Calculated properties

Formula, Symmetry, System, Functional, Remark, Result
In4Ga3PAs6, R3m, -1.5% uniaxial strain along [0001], r²SCAN, -, "E_strain 2.205 meV/atom; uniaxial stress (+ tensile, − compressive) -1.801 GPa"
PdNi3Ag2Sn2, Pm, -0.75% biaxial strain in the (010) plane, SevenNet-0 (machine-learned potential), -, E_strain 0.613 meV/atom; direction-averaged in-plane stress σ_ip (positive for tension) -0.845 GPa
ordered W0.25Mo0.75Te2, Pmm2, -1% uniaxial strain along [100], rev-vdW-DF2, -, "E_strain 1.015 meV/atom; uniaxial stress (+ tensile, − compressive) -1.245 GPa"
AlB2-type yttrium diboride, -, +2% biaxial strain in the (0001) plane, PET-MAD-S 1.6 (machine-learned potential), -, E_strain 10.35 meV/atom; direction-averaged in-plane stress σ_ip (positive for tension) 6.650 GPa
BaFe2PAs, I4mm, "+3% biaxial strain in the (110) plane, other dimensions held", PET-MAD-S 1.6 (machine-learned potential), -, E_strain 19.90 meV/atom; direction-averaged in-plane stress σ_ip (positive for tension) 5.409 GPa
wurtzite AlN, P63mc, +0.8% uniaxial strain along [11-20], MEAM (force field), -, "E_strain 0.371 meV/atom; uniaxial stress (+ tensile, − compressive) 1.396 GPa"
Pt5TlSi, P4/mmm, +2.25% biaxial strain in the (001) plane, SevenNet-0 (machine-learned potential), -, E_strain 8.198 meV/atom; direction-averaged in-plane stress σ_ip (positive for tension) 3.374 GPa
monoclinic hafnium dioxide, -, +1.8% shear strain between [001] and [010], PET-OMAD-S (machine-learned potential), -, E_strain 1.146 meV/atom; τ 1.812 GPa
SrMn2As2, P-3m1, "+1.6% biaxial strain in the (0001) plane, other dimensions held", SevenNet-l3i5 (machine-learned potential), -, E_strain 3.612 meV/atom; direction-averaged in-plane stress σ_ip (positive for tension) 1.622 GPa
Hf2Zr3CN4, R-3m, +0.5% biaxial strain in the (0001) plane, PET-MAD-S 1.6 (machine-learned potential), -, E_strain 0.738 meV/atom; direction-averaged in-plane stress σ_ip (positive for tension) 1.939 GPa
Sb2Te3, -, "sheet, +3% biaxial strain in its plane", GGA-PBEsol, -, E_strain 12.86 meV/atom; avg. in-plane σ_2D (tension > 0) 2.109 N/m
TlGaSSe, P3m1, +1.5% biaxial strain in the (0001) plane, PET-OMAD-S+D3(BJ) (machine-learned potential), -, E_strain 2.888 meV/atom; direction-averaged in-plane stress σ_ip (positive for tension) 1.290 GPa
LaPt5, P6/mmm, +1.6% uniaxial strain along [1-100], optB88-vdW, -, "E_strain 2.682 meV/atom; uniaxial stress (+ tensile, − compressive) 2.709 GPa"
MgCdSTe, P3m1, "+3% biaxial strain in the (0001) plane, other dimensions held", PET-OMAD-S (machine-learned potential), -, E_strain 14.77 meV/atom; direction-averaged in-plane stress σ_ip (positive for tension) 2.596 GPa
In3GaSe2S2, R3m, +2.4% biaxial strain in the (0001) plane, r2SCAN+D3(BJ), -, E_strain 8.824 meV/atom; direction-averaged in-plane stress σ_ip (positive for tension) 2.153 GPa
Ba3NAs, Pm-3m, -0.5% uniaxial strain along [111], GGA-PBEsol, -, "E_strain 0.159 meV/atom; uniaxial stress (+ tensile, − compressive) -0.301 GPa"
WMoS2Se2, P3m1, +3.6% shear strain between [11-20] and [0001], PBE+D3(BJ), -, E_strain 1.615 meV/atom; τ 0.742 GPa
cubic caesium cadmium chloride, Pm-3m, +2% biaxial strain in the (001) plane, PET-OMAD-S+D3(BJ) (machine-learned potential), -, E_strain 5.264 meV/atom; direction-averaged in-plane stress σ_ip (positive for tension) 1.458 GPa
ordered Sc0.8In0.2N, Immm, -0.8% biaxial strain in the (010) plane, PET-OMat-S (machine-learned potential), -, E_strain 1.848 meV/atom; direction-averaged in-plane stress σ_ip (positive for tension) -3.181 GPa
ordered PbS0.5Se0.5, P4/mmm, "+3% uniaxial strain along [001], other dimensions held", GGA-PBEsol, -, "E_strain 9.200 meV/atom; uniaxial stress (+ tensile, − compressive) 3.522 GPa"
CuIn2Sn2, C2/c, +0.5% biaxial strain in the (100) plane, GGA-PBEsol, doubtful, E_strain 0.404 meV/atom
CdZn2Te3, I-4m2, +1.5% shear strain between [001] and [110], Stillinger-Weber (force field), -, E_strain 0.460 meV/atom; τ 0.331 GPa
Mn5SbO12, C2/m, "+3.6% biaxial strain in the (001) plane, other dimensions held", PBE+D3(BJ), doubtful, E_strain 32.12 meV/atom
ordered In0.75Ga0.25Se, P3m1, "+2% biaxial strain in the (0001) plane, other dimensions held", PET-OMAD-S+D3(BJ) (machine-learned potential), -, E_strain 6.227 meV/atom; direction-averaged in-plane stress σ_ip (positive for tension) 1.792 GPa